Computed values

ordered Cd0.25Mg0.5Zn0.25S0.75Se0.25 [Cm], (001)-plane biaxial strain: -2.4% by GLLB-SC -> directional harmonic mean hole mass ⟨1/mh*⟩⁻¹ 0.578 m0
Sn5Mg3O8 [P4mm] by LDA+U -> directional harmonic mean hole mass ⟨1/mh*⟩⁻¹ 1.345 m0
ordered AlAs0.875Sb0.125 [Pm], +2.4% axial strain in the [010] direction by DFT (LDA) -> directional harmonic mean hole mass ⟨1/mh*⟩⁻¹ 0.292 m0
MgSnZn2O4 [P-42m] by DFT-PBE (remark: doubtful) -> directional harmonic mean hole mass ⟨1/mh*⟩⁻¹ 1.701 m0
Sn2F3I [Cmcm] by DFT-PBEsol -> directional harmonic mean hole mass ⟨1/mh*⟩⁻¹ 0.563 m0
InI (indium(I) iodide), nanosheet, +1.6% in-plane biaxial strain by DFT-r2SCAN -> directional harmonic mean hole mass ⟨1/mh*⟩⁻¹ 0.263 m0
Mg4CBr4 [I4/mmm], external pressure of 6 GPa by GLLB-SC (remark: doubtful) -> directional harmonic mean hole mass ⟨1/mh*⟩⁻¹ 1.081 m0
Mg4SnN4 [P-43m] by DFT-PBEsol -> directional harmonic mean hole mass ⟨1/mh*⟩⁻¹ 2.232 m0, isotropic shear modulus μ (Hill approximation) 79.08 GPa, E_Hill 193.9 GPa, C11 226.7 GPa, C12 63.37 GPa
Cu2InScO4 [P-3m1], (11-20)-plane biaxial strain: +0.75% by DFT-PBE (remark: doubtful) -> directional harmonic mean hole mass ⟨1/mh*⟩⁻¹ 2.626 m0
Cs4ZrSnI12 [R-3m], (11-20)-plane biaxial strain: +0.75% by DFT-PBE (remark: doubtful) -> directional harmonic mean hole mass ⟨1/mh*⟩⁻¹ 1.050 m0
rock salt rubidium bromide, (001)-plane biaxial strain: -1% by DFT-PBE -> directional harmonic mean hole mass ⟨1/mh*⟩⁻¹ 1.346 m0
LiAuO [Fddd], external pressure of 5 GPa by DFT-PBE -> directional harmonic mean hole mass ⟨1/mh*⟩⁻¹ 0.183 m0
MgCdZnO3 [P3m1], (11-20)-plane biaxial strain: +2% by DFT-PBE -> directional harmonic mean hole mass ⟨1/mh*⟩⁻¹ 1.089 m0
ordered Hf0.5Zr0.5GeO4 [Cm] by DFT-PBEsol (remark: doubtful) -> directional harmonic mean hole mass ⟨1/mh*⟩⁻¹ 5.168 m0
kappa-alumina, (001)-plane biaxial strain: +2% by DFT-PBE -> directional harmonic mean hole mass ⟨1/mh*⟩⁻¹ 1.402 m0
ordered In0.25Ga0.25Al0.5N [Pm] by DFT-PBEsol -> directional harmonic mean hole mass ⟨1/mh*⟩⁻¹ 0.540 m0